Calculated properties

When RaAuO2 in C2/m is calculated with r2SCAN shifted to the HSE06 gap, the theoretical absorption onset relative to the band gap is 0.72 eV, the lowest photon energy with direct absorption coefficient α_dir ≥ 10 μm⁻¹ is 3.77 eV, the absorption coefficient at 589 nm from direct transitions is 0.00 per μm and the ideal solar cell efficiency η (thickness L = 0.5 μm, direct absorption) is 2.7 %. We ran r2SCAN shifted to the HSE06 gap on MgV2Co3Sb3 in Cc and found that its theoretical absorption onset relative to the band gap is 0.22 eV, its lowest photon energy with direct absorption coefficient α_dir ≥ 10 μm⁻¹ is 1.76 eV, its absorption coefficient at 589 nm from direct transitions is 49 per μm and its ideal solar cell efficiency η (thickness L = 0.5 μm, direct absorption) is 26.9 %. When K₂EuSiSe₅ in P2₁/c, #14 is calculated with r2SCAN+rVV10 shifted to the HSE06 gap, the theoretical absorption onset relative to the band gap is 0.07 eV, the lowest photon energy with direct absorption coefficient α_dir ≥ 10 μm⁻¹ is 2.13 eV, the absorption coefficient at 589 nm from direct transitions is 7.9 per μm and the ideal solar cell efficiency η (thickness L = 0.5 μm, direct absorption) is 18.7 %. When Na2VAs2 in Ibam is calculated with r2SCAN shifted to the HSE06 gap, the theoretical absorption onset relative to the band gap is 0.00 eV, the lowest photon energy with direct absorption coefficient α_dir ≥ 10 μm⁻¹ is 0.98 eV, the absorption coefficient at 589 nm from direct transitions is 3.5 per μm and the ideal solar cell efficiency η (thickness L = 0.5 μm, direct absorption) is 30.0 %. When Tb2ErN3 in P-3m1 is calculated with r2SCAN shifted to the HSE06 gap (remark: 4f levels left out), the theoretical absorption onset relative to the band gap is 0.42 eV, the lowest photon energy with direct absorption coefficient α_dir ≥ 10 μm⁻¹ is 1.32 eV, the absorption coefficient at 589 nm from direct transitions is 22 per μm and the ideal solar cell efficiency η (thickness L = 0.5 μm, direct absorption) is 18.7 %. When KPdH₂Cl₈ in P-1, #2 is calculated with r2SCAN+rVV10 shifted to the HSE06 gap, the theoretical absorption onset relative to the band gap is 0.22 eV, the lowest photon energy with direct absorption coefficient α_dir ≥ 10 μm⁻¹ is 1.85 eV and the ideal solar cell efficiency η (thickness L = 0.5 μm, direct absorption) is 22.8 %. When FeIn₂SbO₇ in Imma, #74 is calculated with r2SCAN+U shifted to the HSE06 gap, the theoretical absorption onset relative to the band gap is 1.10 eV, the lowest photon energy with direct absorption coefficient α_dir ≥ 10 μm⁻¹ is 3.66 eV, the absorption coefficient at 589 nm from direct transitions is 0.00 per μm and the ideal solar cell efficiency η (thickness L = 0.5 μm, direct absorption) is 4.1 %. When Cs₃LaCe₂Te₆ in C2/m, #12 is calculated with r2SCAN+rVV10 shifted to the HSE06 gap, the theoretical absorption onset relative to the band gap is 1.33 eV, the lowest photon energy with direct absorption coefficient α_dir ≥ 10 μm⁻¹ is 3.90 eV, the absorption coefficient at 589 nm from direct transitions is 0.00 per μm and the ideal solar cell efficiency η (thickness L = 0.5 μm, direct absorption) is 3.1 %. When Na₃Mn₂PaTe₆ in C2/m, #12 is calculated with r2SCAN+rVV10 shifted to the HSE06 gap, the theoretical absorption onset relative to the band gap is 0.25 eV, the lowest photon energy with direct absorption coefficient α_dir ≥ 10 μm⁻¹ is 2.11 eV, the absorption coefficient at 589 nm from direct transitions is 8.5 per μm and the ideal solar cell efficiency η (thickness L = 0.5 μm, direct absorption) is 20.8 %. We ran r2SCAN shifted to the HSE06 gap on CaYCuS₃ in Pnma, #62 and found that its theoretical absorption onset relative to the band gap is 0.18 eV, its lowest photon energy with direct absorption coefficient α_dir ≥ 10 μm⁻¹ is 3.20 eV, its absorption coefficient at 589 nm from direct transitions is 0.015 per μm and its ideal solar cell efficiency η (thickness L = 0.5 μm, direct absorption) is 15.4 %. We ran r2SCAN+U+rVV10 shifted to the HSE06 gap on FeC6O4Cl2·3H2O in C2/c and found that its theoretical absorption onset relative to the band gap is 0.10 eV, its lowest photon energy with direct absorption coefficient α_dir ≥ 10 μm⁻¹ is 1.28 eV, its absorption coefficient at 589 nm from direct transitions is 5.5 per μm and its ideal solar cell efficiency η (thickness L = 0.5 μm, direct absorption) is 18.0 %. When CsRbGeCl₄ in I4mm, #107 is calculated with r2SCAN+rVV10 shifted to the HSE06 gap, the theoretical absorption onset relative to the band gap is 0.00 eV, the lowest photon energy with direct absorption coefficient α_dir ≥ 10 μm⁻¹ is 2.24 eV, the absorption coefficient at 589 nm from direct transitions is 0.00 per μm and the ideal solar cell efficiency η (thickness L = 0.5 μm, direct absorption) is 19.5 %. When Fe₃OF₅ in C2/m, #12 is calculated with r2SCAN+U shifted to the HSE06 gap, the theoretical absorption onset relative to the band gap is 0.70 eV, the lowest photon energy with direct absorption coefficient α_dir ≥ 10 μm⁻¹ is 3.20 eV, the absorption coefficient at 589 nm from direct transitions is 0.00 per μm and the ideal solar cell efficiency η (thickness L = 0.5 μm, direct absorption) is 4.1 %. When BaIn₂Te₂S₂ in Cccm, #66 is calculated with r2SCAN+rVV10 shifted to the HSE06 gap, the theoretical absorption onset relative to the band gap is 0.30 eV, the lowest photon energy with direct absorption coefficient α_dir ≥ 10 μm⁻¹ is 3.00 eV, the absorption coefficient at 589 nm from direct transitions is 0.00 per μm and the ideal solar cell efficiency η (thickness L = 0.5 μm, direct absorption) is 6.3 %. We ran r2SCAN shifted to the HSE06 gap+SOC on Bi3InTe6 in Cmc21 and found that its theoretical absorption onset relative to the band gap is 0.15 eV, its lowest photon energy with direct absorption coefficient α_dir ≥ 10 μm⁻¹ is 0.79 eV, its absorption coefficient at 589 nm from direct transitions is 63 per μm and its ideal solar cell efficiency η (thickness L = 0.5 μm, direct absorption) is 5.8 %. We ran r2SCAN shifted to the HSE06 gap on Mg₂MnSc₂S₆ in C2/m, #12 and found that its theoretical absorption onset relative to the band gap is 0.34 eV, its lowest photon energy with direct absorption coefficient α_dir ≥ 10 μm⁻¹ is 3.92 eV, its absorption coefficient at 589 nm from direct transitions is 0.00 per μm and its ideal solar cell efficiency η (thickness L = 0.5 μm, direct absorption) is 8.5 %. When MgGaAlS₄ in Imma, #74 is calculated with r2SCAN shifted to the HSE06 gap, the theoretical absorption onset relative to the band gap is 0.32 eV, the lowest photon energy with direct absorption coefficient α_dir ≥ 10 μm⁻¹ is 4.03 eV, the absorption coefficient at 589 nm from direct transitions is 0.69 per μm and the ideal solar cell efficiency η (thickness L = 0.5 μm, direct absorption) is 17.5 %. We ran r2SCAN+rVV10 shifted to the HSE06 gap on NaSrP in P-62m, #189 and found that its theoretical absorption onset relative to the band gap is 0.04 eV, its lowest photon energy with direct absorption coefficient α_dir ≥ 10 μm⁻¹ is 2.75 eV, its absorption coefficient at 589 nm from direct transitions is 1.3 per μm and its ideal solar cell efficiency η (thickness L = 0.5 μm, direct absorption) is 20.1 %. When PaS₂I in Pmmn, #59 is calculated with r2SCAN+rVV10 shifted to the HSE06 gap, the theoretical absorption onset relative to the band gap is 0.26 eV, the lowest photon energy with direct absorption coefficient α_dir ≥ 10 μm⁻¹ is 2.28 eV, the absorption coefficient at 589 nm from direct transitions is 5.7 per μm and the ideal solar cell efficiency η (thickness L = 0.5 μm, direct absorption) is 21.7 %. We ran r2SCAN shifted to the HSE06 gap on AcBeZrN₃ in P2₁/m, #11 and found that its theoretical absorption onset relative to the band gap is 0.43 eV, its lowest photon energy with direct absorption coefficient α_dir ≥ 10 μm⁻¹ is 3.40 eV, its absorption coefficient at 589 nm from direct transitions is 3.4 per μm and its ideal solar cell efficiency η (thickness L = 0.5 μm, direct absorption) is 21.0 %. When HgInUBr₆ in P-31c, #163 is calculated with r2SCAN+U shifted to the HSE06 gap, the theoretical absorption onset relative to the band gap is 0.04 eV, the lowest photon energy with direct absorption coefficient α_dir ≥ 10 μm⁻¹ is 1.50 eV, the absorption coefficient at 589 nm from direct transitions is 23 per μm and the ideal solar cell efficiency η (thickness L = 0.5 μm, direct absorption) is 26.8 %. We ran r2SCAN+rVV10 shifted to the HSE06 gap on Cs₃BiPu₂Te₆ in C2/m, #12 and found that its theoretical absorption onset relative to the band gap is 0.26 eV, its lowest photon energy with direct absorption coefficient α_dir ≥ 10 μm⁻¹ is 3.32 eV, its absorption coefficient at 589 nm from direct transitions is 0.00 per μm and its ideal solar cell efficiency η (thickness L = 0.5 μm, direct absorption) is 11.9 %. When Sr2Ir3O8 in C2/m is calculated with r2SCAN shifted to the HSE06 gap, the theoretical absorption onset relative to the band gap is 0.09 eV, the lowest photon energy with direct absorption coefficient α_dir ≥ 10 μm⁻¹ is 1.53 eV, the absorption coefficient at 589 nm from direct transitions is 43 per μm and the ideal solar cell efficiency η (thickness L = 0.5 μm, direct absorption) is 29.3 %. We ran r2SCAN+rVV10 shifted to the HSE06 gap on AuInSe2 in P-1 and found that its theoretical absorption onset relative to the band gap is 0.17 eV, its lowest photon energy with direct absorption coefficient α_dir ≥ 10 μm⁻¹ is 2.49 eV, its absorption coefficient at 589 nm from direct transitions is 3.4 per μm and its ideal solar cell efficiency η (thickness L = 0.5 μm, direct absorption) is 24.1 %. When NaPa₂WO₈ in Cmmm, #65 is calculated with r2SCAN shifted to the HSE06 gap, the theoretical absorption onset relative to the band gap is 0.21 eV, the lowest photon energy with direct absorption coefficient α_dir ≥ 10 μm⁻¹ is 2.05 eV, the absorption coefficient at 589 nm from direct transitions is 18 per μm and the ideal solar cell efficiency η (thickness L = 0.5 μm, direct absorption) is 21.9 %. We ran r2SCAN shifted to the HSE06 gap on NaCd₂Zn₂P₃ in R-3m, #166 and found that its theoretical absorption onset relative to the band gap is 0.08 eV, its lowest photon energy with direct absorption coefficient α_dir ≥ 10 μm⁻¹ is 2.41 eV, its absorption coefficient at 589 nm from direct transitions is 4.0 per μm and its ideal solar cell efficiency η (thickness L = 0.5 μm, direct absorption) is 27.9 %. We ran r2SCAN shifted to the HSE06 gap on Li₄OsTcO₆ in C2, #5 and found that its theoretical absorption onset relative to the band gap is 0.04 eV, its lowest photon energy with direct absorption coefficient α_dir ≥ 10 μm⁻¹ is 2.46 eV, its absorption coefficient at 589 nm from direct transitions is 0.76 per μm and its ideal solar cell efficiency η (thickness L = 0.5 μm, direct absorption) is 17.6 %. We ran r2SCAN+rVV10 shifted to the HSE06 gap on Rb₂CaNpTe₄ in P2/m, #10 and found that its theoretical absorption onset relative to the band gap is 0.33 eV, its lowest photon energy with direct absorption coefficient α_dir ≥ 10 μm⁻¹ is 1.92 eV, its absorption coefficient at 589 nm from direct transitions is 11 per μm and its ideal solar cell efficiency η (thickness L = 0.5 μm, direct absorption) is 22.4 %. When UOIBr in Pc, #7 is calculated with r2SCAN+rVV10 shifted to the HSE06 gap, the theoretical absorption onset relative to the band gap is 0.00 eV, the lowest photon energy with direct absorption coefficient α_dir ≥ 10 μm⁻¹ is 2.06 eV, the absorption coefficient at 589 nm from direct transitions is 15 per μm and the ideal solar cell efficiency η (thickness L = 0.5 μm, direct absorption) is 26.2 %. We ran r2SCAN+U shifted to the HSE06 gap on LiPbCrO₄ in Imma, #74 and found that its theoretical absorption onset relative to the band gap is 0.36 eV, its lowest photon energy with direct absorption coefficient α_dir ≥ 10 μm⁻¹ is 3.49 eV, its absorption coefficient at 589 nm from direct transitions is 0.00 per μm and its ideal solar cell efficiency η (thickness L = 0.5 μm, direct absorption) is 8.9 %. When Cs₂LiGaAs₂ in Ibam, #72 is calculated with r2SCAN+rVV10 shifted to the HSE06 gap, the theoretical absorption onset relative to the band gap is 0.30 eV, the lowest photon energy with direct absorption coefficient α_dir ≥ 10 μm⁻¹ is 2.56 eV, the absorption coefficient at 589 nm from direct transitions is 1.3 per μm and the ideal solar cell efficiency η (thickness L = 0.5 μm, direct absorption) is 18.0 %. When Ca₂PtN₂ in I4/mmm, #139 is calculated with r2SCAN shifted to the HSE06 gap, the theoretical absorption onset relative to the band gap is 0.35 eV, the lowest photon energy with direct absorption coefficient α_dir ≥ 10 μm⁻¹ is 1.99 eV and the ideal solar cell efficiency η (thickness L = 0.5 μm, direct absorption) is 20.5 %.